Within HSE06 hybrid DFT, Ni on C's site in 3C-SiC in F-43m is found to have a nearest-neighbour Ni–C distance, charge state +2 of 2.11 Å, a displacement of Ni from the lattice site in charge state +2 of 1.38 Å, a nearest-neighbour Ni–Si distance, charge state +1 of 2.11 Å, a displacement of Ni from the lattice site in charge state +1 of 0.24 Å, a nearest-neighbour Ni–Si distance, charge state 0 of 2.07 Å and a displacement of Ni from the lattice site in charge state 0 of 0.33 Å.